We ran harmonic transition-state theory on rev-vdW-DF2 on the reaction Ru(PhEt)(chd)* → Ru(PhEt)* + chd* on Ru(10-15) precovered with 11.8 H per nm² (1.69 nm² cell, PhEt: ethylbenzene, chd: 1,3-cyclohexadiene) (remark: this method missed its lab check on clean surfaces' barriers; the barrier may be far too high, as the top wasn't joined to the reactant; any barrier to entering the layer is left out; no saddle, as the path falls straight to the products; may be too fast, as any rise to the separated fragments isn't counted) and found that its log10 of the unblocked reaction probability per gas-surface encounter at 300 °C (no blocking by the layer) is 0.0.